Crystal	Symmetry	System	Functional	Remark	Result
the 180° domain wall on (31-40) in wurtzite AlN	-	an IDB* with a kink every 3½ cells, whose step moves those kinks, at -1% biaxial strain across the polar axis	HSE06 on r2SCAN+rVV10 geometries	not checked against measurements; small changes of the gap are unreliable	calculated band gap (of a single domain, on the supercell's k-mesh) 5.85 eV; calculated band gap (with the walls, on the supercell's k-mesh) 5.72 eV; valence band edge relative to a single domain's 0.10 eV; conduction band edge relative to a single domain's -0.02 eV
gas-phase ion-pair formation e⁻ + Co(CO)(NO)(SMe2) → Co(CO)(NO)⁻ + Me2S⁺ + e⁻	-	-	ωB97M-V//ωB97X-D3(BJ)	not checked against measurements; spin-contaminated	thermochemical threshold energy at 0 K 8.23 eV
Si(100)-(2×1), with one Cl on each dimer atom	-	one impact of a neutral 25 eV Ar atom, incident along the normal, aimed at a point 0.1 Å from the middle of the widest gap between the top atoms, on a line that passes 1.90 Å from Si 1.2 Å below the top and 0.15 Å from Si 2.5 Å below the top, slab at 0 K, depths below the host's highest atom, negative above it	r2SCAN molecular dynamics	the slab is thin for this impact; one trajectory, not a mean	depth of the projectile (at 1.2 fs) -4.61 Å; depth of the projectile (at 7.1 fs) -3.96 Å; depth of the projectile (at 13 fs) -3.31 Å; depth of the projectile (at 19 fs) -2.66 Å; depth of the projectile (at 25.1 fs) -2.01 Å; depth of the projectile (at 31.2 fs) -1.36 Å
copper	Fm-3m, cubic	cleavage through a sheet of Sb on Cu sites in the (100) plane, 1 Sb per 4 primitive in-plane unit cells (planar density 3.92 × 10¹⁴ cm⁻²), electrically neutral cell, cleaved between layers initially 1.79 Å apart, Sb on the relaxed fracture surface	DFT (r2SCAN)	-	Bader charge of Sb 0.00 e; shortest Sb-Cu distance 2.597 Å; height of Sb above the outermost host atom 0.60 Å
CHOH adsorbed on Ir(211)	-	-	rev-vdW-DF2	this method missed its lab check	formation energy (against CH4(g), H2O(g) and H2(g)) 0.45 eV
2H-MoSe2:Cl (P63/mmc, 6.25% Se-site substitution, [Cl] = 2.0×10²¹ cm⁻³)	-	layered crystal in bulk form, neutral dopant superlattice, r2SCAN+rVV10 cell parameters of the undoped host, SOC excluded	TASK on r2SCAN+rVV10 geometries	not checked against measurements; its carriers are neither clearly free nor bound	energy of the conduction valley at 0.25 of the way from K to H relative to the band edge (undoped host) 0.032 eV; depth of the valence valley at K below the valence band edge (undoped host) 0.330 eV; change on doping in the depth of the valence valley at K below the valence band edge -0.032 eV
GaMe3 adsorbed on bare MgO(100)	-	coverage 0.71 per nm², intact	r2SCAN+rVV10	-	deformation energy of the surface 0.23 eV; deformation energy of the adsorbate 0.46 eV; interaction energy of the deformed adsorbate and surface -2.10 eV; nonlocal dispersion term of the adsorption energy -0.38 eV
amorphous indium gallium zinc oxide with an atomic ratio of In:Ga:Zn = 1:1:4	-	O atom (bonded to 2 In and 1 Zn; 2.78 Å from the defect) at an O vacancy holding one H (charge +1; as H on metal; the missing O was bonded to 1 In, 1 Ga and 2 Zn; nearest metals Ga at 1.9 Å, Zn at 2.0 Å, In at 2.5 Å, Zn at 2.6 Å and Zn at 3.3 Å)	DFT (r2SCAN)	not checked against measurements; a learned potential made the glass; without the cell's charged background, about 0.2 eV higher per unit of positive charge; with the core hole its sign may differ	initial-state O 1s binding-energy shift (relative to its element's mean in the defect-free film) -0.44 eV; initial-state O 1s binding-energy shift (relative to the same atom without the defect) 0.29 eV
ordered In0.125Al0.875N	Cm, monoclinic	Ni at the In position, ordered alloy, elemental reference states for all atomic chemical potentials	rev-vdW-DF2 with HSE06 band edges	not checked against measurements	formation energy with Fermi level in mid gap 1.32 eV; most stable charge with Fermi level in mid gap 0.00 e
gaseous Ni(O)H⁺	-	triplet, rearranged, cation of: hydridooxonickel	ωB97X-D3(BJ)	-	zero-point energy 0.319 eV
2H-WSe2 (P63/mmc) with Re on 4.17% of the W sites (6.7×10²⁰ cm⁻³)	-	bulk layered crystal, periodic array of neutral dopants, at the undoped r2SCAN+rVV10 lattice, site symmetry mm2, no spin-orbit coupling	r2SCAN on r2SCAN+rVV10 geometries	not checked against measurements; another form is close in energy, and other methods may prefer it	shift of the valence band edge on doping (aligned at the host's cores) -0.032 eV; spectral weight kept by the valence band edge 97 %; share of the valence band edge on Re 4.1 %; spin splitting of the valence band edge (minority minus majority) 0.035 eV; shift of the conduction band edge on doping (aligned at the host's cores) -0.014 eV; spectral weight kept by the conduction band edge 81 %
gaseous BBr2	-	-	PBE0-D3(BJ)	-	B-Br distance (centre to ligand) 1.876 Å; intrinsic atomic orbital charge on the central B -0.10 e; Bader charge on the central B 1.17 e
the aqueous equilibrium [SiO2(OH)2]²⁻ + C4H6O5 ⇌ [Si(C4H3O5)(OH)3]²⁻ + H2O	-	ligand, in any protonation state: L-malate	LC-ωPBE-D3(BJ)/SMD//B3LYP-D4 with no outer waters	not checked against measurements, and ωB97M-V/SMD's mean absolute error on binding constants is 8.1 log units	log10 of the equilibrium constant at 25 °C 25.2
gas-phase ion-pair formation e⁻ + Ti(NMe2)(OH)2 → Ti(NMe2)(OH)⁺ + OH⁻ + e⁻	-	-	CCSD(T)//ωB97X-D3(BJ)	not checked against measurements	thermochemical threshold energy at 0 K 9.83 eV
the reaction SiIN(CH3)2* → N(CH3)2* + SiI* on Si-terminated hexagonal MoSi2(10-11)	-	-	harmonic transition-state theory on optB88-vdW//rev-vdW-DF2	the same calculation in rev-vdW-DF2 missed its lab check on barriers	log10 of the forward rate constant in s⁻¹ (200 °C) 7.6; log10 of the forward rate constant in s⁻¹ (300 °C) 8.6; log10 of the forward rate constant in s⁻¹ (400 °C) 9.4; log10 of the backward rate constant in s⁻¹ (300 °C, per site at unit coverages) 7.5
clean Ru(0001)	-	reaction MeSH → CH3S* + H* (MeSH = methanethiol), supercell area of 1.01 nm²	optB88-vdW//r2SCAN+rVV10	not checked against measurements	reaction energy (from the separated reactants to the adsorbed products) -2.72 eV